Calculated properties

* Ti6HfAl (space group P-6m2, No. 187): GGA-PBEsol density of states within about 0.2 eV of the Fermi level 0.902 states/eV per atom
* CoPt5 (space group Amm2, No. 38): GGA-PBEsol density of states within about 0.2 eV of the Fermi level 1.407 states/eV per atom, spin polarisation near the Fermi level -35.90 %, largest spin moment on one atom 2.135 μB
* Cr2Mn3Al (space group P4/mmm), +1.5% biaxial strain in the (100) plane: MS2 density of states within about 0.2 eV of the Fermi level 0.433 states/eV per atom
* ZrHfGa4 (space group P6/mmm): r2SCAN+SOC density of states within about 0.2 eV of the Fermi level 0.161 states/eV per atom
* Sc3RhRu2Ge3 (space group Amm2, No. 38): GGA-PBEsol density of states within about 0.2 eV of the Fermi level 0.433 states/eV per atom
* TaWSi2C4 (space group P3m1): r2SCAN-L density of states within about 0.2 eV of the Fermi level 0.301 states/eV per atom
* SrAg6As2 (space group P4/mmm, No. 123), under 12 GPa: vdW-DF2 density of states within about 0.2 eV of the Fermi level 0.321 states/eV per atom
* V2Mn2C3 (space group C2/m): GGA-PBEsol density of states within about 0.2 eV of the Fermi level 0.690 states/eV per atom, spin polarisation near the Fermi level -2.56 %, largest spin moment on one atom 0.767 μB